DFT results

gas-phase reaction Pt(MeCp)Me3 + NH3 → PtMe3(NH2) + MeCpH
functional: CCSD(T)//PBE0-D3(BJ)
remark: not checked against measurements; the saddle lies below the separated products; the barrier from the reactants' complex may be much higher
enthalpy of activation at 298 K (one step, relative to separated reactants): 118.2 kJ mol⁻¹

OH-terminated α-cristobalite SiO2(101) with 4.9 single Si-OH groups per nm², band of the Si-O stretch of O bonded to Hf and Si (mixed with the Hf-O stretch of O bonded to Hf and Si; motion of the slab's own bonds; one mode per cell) at the reacting site after the step O-HfCl3* + H2S → O-HfCl2(SH)* + HCl (earlier: HfCl4 binds at O-H and loses Cl as HCl), 1.6 nm² surface cell
functional: r2SCAN+rVV10
remark: such values missed their lab check in r2SCAN+rVV10; the product may have lower forms
harmonic vibrational wavenumber ν̃: 1030 cm⁻¹
harmonic band position after H → D exchange: 1032 cm⁻¹

near-interface oxygen vacancy in a-SiO2/a-InGaZnO4, structural model 2, 1.3 Å into the amorphous InGaZnO4 from interface 2, total charge +1, reaction: H in the O vacancy → the vacancy + H on a nearby anion
functional: r2SCAN + harmonic transition-state theory
remark: one path at one site in one model; the products have a lower arrangement; only H's modes are counted, with one too many at the saddle; no tunnelling; not checked against measurements
H/D KIE for the reverse step at 125 °C: 1.3
H/D KIE for the reverse step at 400 °C: 1.1

Si(100)-(2×1) with Cl-Si-Si-Cl surface dimers (one Cl per dimer atom), reaction Ru(dmbd)(CO)3 → Ru(dmbd)(CO)2* + CO (Ru(dmbd)(CO)3 = tricarbonyl(2,3-dimethylbutadiene)ruthenium), surface cell area 1.18 nm²
functional: r2SCAN+rVV10
r(Ru–Cl) for the bond formed, product structure: 2.71 Å

surface reaction Co(CO)3(NO)* + O* ⟶ Co(CO)2(NO)* + CO2* on the Co(0001) slab
functional: harmonic transition-state theory on rev-vdW-DF2
remark: this method missed its lab check on barriers; only an estimate, as no saddle converged
log10 of the reverse rate constant in s⁻¹ at 300 °C, per site at unit coverages: 6.0

Al(N(CH3)2)3Cl adsorbed on Al/Sc-terminated Al3Sc(111)
functional: rev-vdW-DF2
Bader net charge Q_ads: -1.16 e
adsorption-induced work function shift Δφ for a surface area of 2.03 nm² per adsorbate: -0.50 eV
highest unscaled harmonic adsorbate frequency ω_max: 3058 cm⁻¹

Al(CH3CH(CH2)CH3)3 adsorbed on Al-terminated θ-CuAl2(001) precovered with 15.9 Al per nm², supercell area of 1.83 nm²
functional: RPBE//rev-vdW-DF2
remark: the same calculation in rev-vdW-DF2 missed its lab check on clean surfaces; the surface itself rearranges; a bond is so stretched that an adsorbate may be little more than its pieces; an adsorbed state may be short-lived
adsorption energy ΔE_ads (exothermic negative): 0.31 eV

polar o-HfO2 with 6.25% of the cations replaced by Ti, epitaxially strained to the (111) plane of the polar phase at 0% biaxial strain, in its own lowest-energy orientation, single Hf30Ti2O64 SQS
functional: r2SCAN+rVV10
remark: not checked against measurements
shortest pseudocubic lattice parameter: 4.996 Å
intermediate pseudocubic lattice constant: 5.027 Å
length of the longest pseudocubic cell edge: 5.224 Å